Calculated properties

Within r²SCAN+SOC, Mo₃Ir [P2/m] is found to have a mean density of states in a window of roughly ±0.2 eV centred on EF of 0.930 states/eV per atom and an average Fermi velocity of 4.050 10⁵ m/s.
Au₃GaAlSb₅ [R3m] (on the lattice of In3GaAlSb5) was studied in AM05, where its mean density of states in a window of roughly ±0.2 eV centred on EF equals 0.616 states/eV per atom.
Within HSE12s, HfNbCSi [Pmn2₁] is found to have a mean density of states in a window of roughly ±0.2 eV centred on EF of 0.408 states/eV per atom.
HfPdCuSi₂ [I4̄m2] was studied in LDA, where its mean density of states in a window of roughly ±0.2 eV centred on EF equals 0.263 states/eV per atom.
Within LDA, Sc₃Ru₂Si [P4/mmm] (on the lattice of Sc3Ru2Ga) is found to have a mean density of states in a window of roughly ±0.2 eV centred on EF of 0.427 states/eV per atom.
Within r2SCAN, YCuC₂ [Amm2] is found to have a mean density of states in a window of roughly ±0.2 eV centred on EF of 0.206 states/eV per atom, an average Fermi velocity of 5.542 10⁵ m/s, a ħω_p (directional average) of 3.898 eV and a product of resistivity and electron mean free path, averaged over directions of 20.21 10⁻¹⁶ Ω m².
Within PBEsol, NbMo₅ [Cmmm] is found to have a mean density of states in a window of roughly ±0.2 eV centred on EF of 0.527 states/eV per atom, an isotropic shear modulus μ (Hill approximation) of 116.5 GPa, a Hill Young's modulus EH of 304.5 GPa, a ħω_p (directional average) of 7.629 eV, a product of resistivity and electron mean free path, averaged over directions of 7.278 10⁻¹⁶ Ω m² and a VRH Poisson's ratio of 0.307.
Within LDA, CaMnAs [P4/nmm] (on the lattice of BaMnAs) is found to have a mean density of states in a window of roughly ±0.2 eV centred on EF of 0.567 states/eV per atom, a spin polarization near the Fermi level of -30.09 % and a maximum site-projected spin moment of 1.968 μ_B.
Within revTPSS, Cr₂Mn₃Al [P4/mmm] (-1.5% biaxial strain in the (001) plane) is found to have a mean density of states in a window of roughly ±0.2 eV centred on EF of 0.609 states/eV per atom, a strain energy of 9.213 meV per atom and an average in-plane stress (tensile positive) of -8.239 GPa.
Ir₃InAl₂ [P4/mmm] (on the lattice of Ni3InAl2) was studied in r²SCAN+rVV10, where its mean density of states in a window of roughly ±0.2 eV centred on EF equals 0.218 states/eV per atom.
Within BEEF-vdW, SrIrNiZn [R3m] is found to have a mean density of states in a window of roughly ±0.2 eV centred on EF of 0.604 states/eV per atom and an average Fermi velocity of 3.319 10⁵ m/s.
Ge₂SSeTe₂ [Imm2] was studied in LDA, where its mean density of states in a window of roughly ±0.2 eV centred on EF equals 0.540 states/eV per atom.